Computed values

According to PBEsol on HSE06 geometries, a Zr–Ta defect pair (Zr(Hf)–Ta(Hf)) in monoclinic hafnium(IV) oxide (P2_1/c) (charge 0, spin 1/2, about C1 symmetry, nucleus: Hf with 7 O at 2.04 to 2.25 Å, 3.44 Å from the atom with the most spin) (remark: hardly checked against measurements for such a metal; the isotropic part lacks core polarization) has an A_iso(¹⁷⁷Hf) of 11.1 MHz and a dipolar ¹⁷⁷Hf hyperfine coupling constant T (A∥ = a_iso + 2T) of 0.54 MHz.